Computed values

* GaN (gallium mononitride), (Fe_{Ga} + B_{Ga}) complex, charge -1, spin 2, about C1 symmetry, nucleus: Ga with 4 N at 1.92 to 1.96 Å, 3.18 Å from the atom with the most spin: HSE06 (remark: the isotropic part lacks core polarization) gallium-69 hyperfine parameter along the principal axis of weakest coupling 7.28 MHz, intermediate-magnitude principal value of the ⁶⁹Ga hyperfine tensor 8.03 MHz, ⁶⁹Ga A-tensor eigenvalue of largest magnitude 9.73 MHz
* monoclinic gallium sesquioxide, (V_{O} + Ca_{Ga}) complex, charge +2, spin 1/2, on the Ga site with 4 O at a mean 1.84 Å and the O site with 3 Ga at a mean 1.91 Å, about C1 symmetry, nucleus: Ga with 4 O at 1.81 to 1.90 Å, 1.9 Å from the atom with the most spin: HSE06 (remark: the isotropic part lacks core polarization) gallium-69 hyperfine parameter along the principal axis of weakest coupling -70.8 MHz, intermediate-magnitude principal value of the ⁶⁹Ga hyperfine tensor -72.7 MHz, ⁶⁹Ga A-tensor eigenvalue of largest magnitude -75.4 MHz